Calculated properties

[DFT (r2SCAN)] S substituting for Ti at the coincidence interface of C54 TiSi2(001) with N-terminated wurtzite AlN(000-1), one solute atom per 0.79 nm², matched at 4:9 surface cells, rotated by 0.1°, AlN strained by 2.5% and 1.9%, with a the shortest axis and c the longest (remark: not checked against measurements; an idealized interface, with no sites tried inside the AlN; may depend strongly on the coverage; the conductor would break within itself first; the fracture surfaces are metastable): bulk-to-free-surface segregation energy of a substitutional solute, bulk TiSi2 to TiSi2 fracture surface (negative ⇒ segregation favoured) = -5.52 eV